Computed values

When SiH3(NMe2) adsorbed on AlN(10-10), with one NH2 on each top Al and one H on each top N (molecular adsorption, coverage 1.08 nm⁻²) is calculated with r²SCAN+rVV10 (remark: not checked against measurements), the E_ads (negative for stable adsorption) is -0.45 eV.
When one impact of a neutral 35 eV Ar atom on clean W(110) surface (incident along the normal, aimed at a point 0.1 Å from the middle of the widest gap between the top atoms, trajectory axis 1.57 Å from a surface-top W and 1.73 Å from another surface-top W, slab temperature 0 K) is calculated with r²SCAN molecular dynamics (remark: one trajectory, not a mean), the maximum depth d_max of Ar below the topmost host atom (negative above it) is 0.51 Å, the closest-approach distance r_min of the projectile to any tungsten atom is 1.70 Å and the highest single-atom tungsten recoil energy in the target is 6.70 eV.
When an excess chlorine atom in a-Ta50C25N25 (in one cell, at the highest saddle of the easiest endless path, with nearby atoms Ta 2.34, Ta 2.35, Ta 2.35, N 2.57, Ta 2.57 Å away, without zero-point energy) is calculated with PBEsol on rescaled r²SCAN geometries (remark: not checked against measurements; for H in metallic glasses such barriers are mostly above the measured ones; a learned potential made the glass), the permeation activation energy (per atom, referenced to gas-phase Cl2) is 2.45 eV.
We ran RPBE//rev-vdW-DF2 on the elementary step CH2CHCH2O* + * → CH2CHCH2* + O* on Ni(111) and found that its energy barrier for the surface reaction from the adsorbed initial state is 0.50 eV.
When the gas-phase ion-pair formation e⁻ + B(NH2)(NHtBu)2 → B(NH2)(NHtBu)⁺ + NHtBu⁻ + e⁻ is calculated with PBE0-D3(BJ)//ωB97X-D3(BJ) (remark: not checked against measurements), the 0 K thermochemical threshold energy is 9.48 eV.
We ran HSE06 on Co on Hf's site in HfZrO4 in Pc (polar orthorhombic phase, Hf and Zr in alternate (001) planes, charge +1, spin 1, about C1 symmetry, nucleus: Zr with 7 O at 2.08 to 2.29 Å, 3.63 Å from the atom with the most spin) (remark: hardly checked against measurements for such a metal; a lower, rearranged state exists; the ground state is unsure; the isotropic part is numerically unsure by about 3 MHz; the isotropic part lacks core polarization) and found that its A(⁹¹Zr) principal value (smallest in magnitude) is -1.76 MHz, its ⁹¹Zr hyperfine interaction tensor eigenvalue of second-largest magnitude is -1.91 MHz and its largest-magnitude principal value of the ⁹¹Zr hyperfine tensor is -3.57 MHz.
We ran rev-vdW-DF2 on the reaction Ni(tmeda)Cl2* → Ni(CH3N(CH2)CH2CH2N(CH3)CH3)Cl2* + H* on Al/Ni-terminated NiAl(110) (tmeda: tetramethylethylenediamine) (remark: this method puts whole depositions too far uphill) and found that its reaction energy at infinite separation of the adsorbed species is -0.36 eV.
When the carbon-titanium pair (C_O–Ti_Hf) in monoclinic hafnium oxide (q = +2, 3-fold coordinated O site, host O–Hf bond lengths 2.04–2.14 Å) is calculated with r2SCAN, the atoms-in-molecules (AIM) charge of one oxygen atom 1.7 Å from the defect's center is -1.21 e, the atoms-in-molecules (AIM) charge of one oxygen atom 1.8 Å from the defect's center is -1.20 e, the atoms-in-molecules (AIM) charge of one oxygen atom 2.3 Å from the defect's center is -1.33 e, the atoms-in-molecules (AIM) charge of one oxygen atom 2.6 Å from the defect's center is -1.32 e, the atoms-in-molecules (AIM) charge of one hafnium atom 2.8 Å from the defect's center is 2.63 e and the atoms-in-molecules (AIM) charge of one oxygen atom 2.9 Å from the defect's center is -1.31 e.